Crystal & Case & Theory & Remark & Result \\
\hline
the reaction CH3CH2OH* → CH3CH2O* + H* on Ir(111) precovered with 7.8 Cl per nm² & 1.03 nm² cell & RPBE//rev-vdW-DF2 & not checked against measurements; the layer rearranges into a higher form than its reference, and a lower one may exist; the search may have missed a lower arrangement of the layer & Δ$_r$E for separately adsorbed species 1.04 eV \\
non-crystalline Y$_2$Si$_2$O$_7$ & reaction Si-O + HF → Si-F + H-O of one molecule with one Si-O bond, for one 1.64 Å Si–O bond chosen for a low-energy transition state, attacked Si bonded to 4 O, leaving O bonded to 1 Si and 2 Y at 106° and 147° to that bond & r²SCAN on r²SCAN+rVV10 geometries & the same calculation in r2SCAN+rVV10 missed its lab check on reaction energies; a learned potential made the glass; other bonds change too; the search is unsure in glasses with a metal; the molecule splits at another bond first & ΔE$_r$ with respect to the isolated gas molecule and the empty glass host (exothermic if < 0) -0.36 eV \\
CH$_3$CH$_2$CH$_3$_ads → CH$_3$CHCH$_3$_ads + H_ads on aluminum-terminated Ni$_2$Al$_3$(10$\bar{1}$1) & - & RPBE//rev-vdW-DF2 & not checked against measurements & Δ$_r$E for separately adsorbed species -0.14 eV \\
loss of one H atom from adsorbed BH$_3$ to the Rh(111) surface, leaving BH$_2$* and H*, at a fluorine precoverage of 11.9 atoms per nm² & surface cell area 1.01 nm² & rev-vdW-DF2 & not checked against measurements & Δ$_r$E for separately adsorbed species 0.19 eV \\
loss of one F atom from adsorbed PFO to the Pt(111) surface, leaving PO* and F* & - & r²SCAN+rVV10//rev-vdW-DF2 & not checked against measurements & Δ$_r$E for separately adsorbed species 0.89 eV \\
SiF$_3$I_ads → SiF$_3$_ads + I_ads on silicon-terminated Mo$_5$Si$_3$(110) & - & RPBE//rev-vdW-DF2 & not checked against measurements & Δ$_r$E for separately adsorbed species -1.64 eV \\
amorphous Si3N4 with 4.3 F and 4.3 NH per nm² & etch step (*N)SiF3 + HF(g) + H2O(g) → *NH + H2O(g) + SiF4(g) (HF breaking the last Si-N back bond, with H2O as the proton's relay; once the site has reacted with 2 HF), at the Si that starts bonded to F at 1.57, F at 1.57, F at 1.58 and N at 1.68 Å, whose 1.68 Å bond breaks, 1.16 nm² cell & rev-vdW-DF2//r²SCAN+rVV10 & not checked against measurements; its edge-sharing tetrahedra may be unusually reactive; one patch of a glass that a learned potential made; one site of one small amorphous model; the reference surface relaxed to a lower form; the surface is metastable, as it has a lower form & reaction energy from separated reactants to separated products -0.39 eV; reaction energy before product desorption (relative to isolated reactants) -1.53 eV; energy to remove the two co-adsorbed product molecules to the gas phase 1.14 eV \\
elementary step Si$_2$H$_6$* → 2 SiH$_3$* on a NbSi$_2$(10$\bar{1}$2) slab with Si termination and 3.9 N(CH$_3$)$_2$/nm² precoverage & surface cell area 1.53 nm² & rev-vdW-DF2 & not checked against measurements; the layer rearranges into a higher form than its reference, and a lower one may exist; an adsorbed state may be short-lived & Δ$_r$E for separately adsorbed species -0.68 eV \\
(111) surface of germanium with one F atop every top-layer Ge atom & etch step (*Ge)GeF3 + HCl(g) → *GeH + GeClF3(g) (HCl breaking the last Ge-Ge back bond; once the site has reacted with 2 F2), 1.25 nm² surface cell & HSE06-D3(BJ)//r²SCAN+rVV10 & not checked against measurements; an adsorbed atom starts beneath the surface; other bonds change too & reaction energy from the separated reactants to the separated products 0.88 eV; ΔE from separated reactants to adsorbed products, prior to desorption 0.36 eV \\
Hf(NH$_3$)Br$_2$(ad) → Hf(HBr)(NH$_2$)Br(ad) on HfN(100) (Hf/N-terminated) & - & rev-vdW-DF2 & this method puts whole depositions too far uphill & Δ$_r$E for separately adsorbed species 1.43 eV \\
α-cristobalite SiO2(101) with 4.9 single silanols per nm² & etch step (*NH)3SiF + HF(g) + NH3(g) → (*NH)2SiF2 + *NH2 + NH3(g) (HF breaking the Si-N back bond, with NH3 as the proton's relay; NH in place of three of the site's O neighbours), 1.63 nm² cell & r²SCAN+rVV10 & not checked against measurements & reaction energy from the separated reactants to the separated products -0.61 eV; lowest reaction energy found among the sites, separated reactants to separated products -0.73 eV; ΔE from separated reactants to adsorbed products, prior to desorption -1.22 eV; E$_{des}$ of the gaseous product 0.61 eV \\
hydroxylated (010) surface of β-Ga$_2$O$_3$ with terminal and bridging OH densities of 5.8 and 5.8 nm⁻², respectively & reaction O-GaEt2* + OH → O-GaEt(OH)* + Et (ligand's substitution by a radical; following O-H* + GaEt3 → O-GaEt2* + C2H6; the grafted Ga is bonded to one O and one OH of the surface), 1.37 nm² surface cell & ωB97M-V//r²SCAN+rVV10 & not checked against measurements & reaction energy from separated reactants to separated products -1.77 eV; overall reaction energy at the best site found, separated reactants to separated products -2.42 eV; energy of the adsorbed products relative to the separated reactants, before desorption -2.13 eV; product desorption energy 0.36 eV \\
reaction Ni(CH3CH(CH3)NC(CH3)NC(CH3)CH3)(iPr-amd)* → Ni(iPr-amd)* + CH3CH(CH3)NC(CH3)NC(CH3)CH3* on Al-terminated NiAl(100) & iPr-amd: N,N'-diisopropylacetamidinate & r²SCAN+rVV10//rev-vdW-DF2 & this method puts whole depositions too far uphill & Δ$_r$E for separately adsorbed species -1.38 eV \\
elementary step SiBrI* → SiI* + Br* on the Si-terminated ZrSi$_2$(021) surface, axes c < a < b & - & r²SCAN+rVV10//rev-vdW-DF2 & not checked against measurements & Δ$_r$E for separately adsorbed species -1.03 eV \\
reaction TiCpCl2* → TiCl2* + (Cp)* on Si/Ti-terminated Ti5Si3(0001) & - & rev-vdW-DF2 & this method puts whole depositions too far uphill; the program warned about an electronic state; an adsorbate's ring lies on the surface, and has nearly left its metal & Δ$_r$E for separately adsorbed species 0.18 eV \\
the reaction SiH3SiHSiH2* → SiH2SiH* + SiH3* on Co/Si-terminated CoSi2(110) & - & optB88-vdW//rev-vdW-DF2 & not checked against measurements & Δ$_r$E for separately adsorbed species -0.86 eV \\
(2×1) Si(100) with H on every dimer atom, one each & etch step I(g) → I (on its neighbour Si and a further Si), with the surface's Si-Si parted (the first reaction of I• near the Si-Si back bond of (*Si)2(*SiH)SiI), 1.18 nm² surface cell & rev-vdW-DF2//r²SCAN+rVV10 & not checked against measurements; without the halogen atom's spin-orbit coupling & ΔE$_{rxn}$ (separated reactants → product) -0.55 eV \\
cleavage of CH$_3$CH(CH$_3$)NCCH$_2$* into CH$_3$C(CH$_3$)NCCH$_2$* and H* on Al/Cu-terminated η2-CuAl(001) (setting with b shortest and a longest) & - & RPBE//rev-vdW-DF2 & not checked against measurements & Δ$_r$E for separately adsorbed species 0.70 eV \\
SiF$_2$I$_2$(ads) → SiF$_2$I(ads) + I(ads) on tetragonal MoSi$_2$(110) (Mo/Si termination) & - & r²SCAN+rVV10//rev-vdW-DF2 & not checked against measurements & Δ$_r$E for separately adsorbed species -1.00 eV \\
Si$_{0.5}$Ge$_{0.5}$(100)-2×1 capped with one H per dimer atom & etch step H(g) → H (on its neighbour Si), with the surface's Ge-Si parted (the first reaction of H• near the Ge-Si dimer bond of (*Si)2(*SiH)GeH), near the site: one Si atom starts bonded to H at 1.49, Ge at 2.38, Ge at 2.39, Ge at 2.44 Å, 1.22 nm² cell & r²SCAN+rVV10 & not checked against measurements; one random arrangement of the alloy & ΔE$_{rxn}$ (separated reactants → product) -1.21 eV \\
reaction SiHCl$_3$* → SiHCl$_2$* + Cl* on Si-terminated PtSi(011) (axes b < a < c) precovered with 5.1 F per nm² & surface cell area 1.58 nm² & optB88-vdW//rev-vdW-DF2 & not checked against measurements; the surface itself rearranges; the layer rearranges into a higher form than its reference, and a lower one may exist & Δ$_r$E for separately adsorbed species 0.10 eV \\
surface reaction CH$_3$NCH$_2$* → CH$_3$NCH* + H* on aluminum-terminated D023-ZrAl$_3$(110) & - & RPBE//rev-vdW-DF2 & not checked against measurements & Δ$_r$E for separately adsorbed species -0.42 eV \\
non-crystalline LaAlO$_3$ & reaction Al-O + HCl → Al-Cl + H-O of one molecule with one Al-O bond, single representative site, bond length 1.73 Å, nearest neighbors 4 O for the attacked Al and 2 Al and 2 La for the leaving O, whose other bonds lie at 84°, 118° and 131° to the breaking bond & rev-vdW-DF2 on r²SCAN+rVV10 geometries & the same calculation in r2SCAN+rVV10 missed its lab check on reaction energies; a learned potential made the glass; other bonds change too; the search is unsure in glasses with a metal; the molecule falls apart with no barrier; the attacked bond doesn't fully break; includes a lasting rearrangement of the glass & ΔE$_r$ with respect to the isolated gas molecule and the empty glass host (exothermic if < 0) 0.78 eV \\
GaF$_3$(01$\bar{1}$2) at its fivefold site & ligand transfer F* + SOCl2 → Cl* + SOFCl, which hands Cl to a top Ga atom (originally bonded to 5 F), 2.01 nm² surface cell & ωB97M-V//r²SCAN+rVV10 & not checked against measurements; the ligand ends on another atom & reaction energy from the most stable bound state found to the separated products 1.36 eV \\